First-principles data

formula & space group & case & theory & remark & result \\
\hline
(010)-oriented In₅Ag surface & Cmmm & film 19.6 angstroms in thickness & r²SCAN+D3(BJ) & - & E_surf 0.5 J/m² \\
AgAuMg₂ & P4/mmm & neutral Au vacancy defect (VAu), supercell size: 32 atoms, reference: pure elements & optB88-vdW & doubtful: it includes the strain energy of another functional's geometry & energy of formation 1.3 eV \\